Calculated properties

Q: What does AFQMC give for ordered LiGa0.5Al0.5O2 (I-4, #82)?
A: The cohesive energy is 5.214 eV/atom.

Q: What does AFQMC give for SrClBr (P21/m, #11)?
A: The cohesive energy is 4.141 eV/atom.

Q: What does AFQMC give for ZnSiO3 (R3c)?
A: The cohesive energy is 5.223 eV/atom.

Q: What does AFQMC give for Ca2MgO3 (P-3m1, #164)?
A: The cohesive energy is 5.309 eV/atom.